Simulation summary

DFT-PBEsol predicts that zirconium nitride in Fm3̄m (in biaxial tension in (100), equal strains in the plane, free along its normal) (remark: not checked against measurements; in r2SCAN an instability sets in before the peak) has an ideal biaxial strength (first maximum of the true stress) of 36.4 GPa and a biaxial engineering strain ε_peak corresponding to the peak stress of 14 %.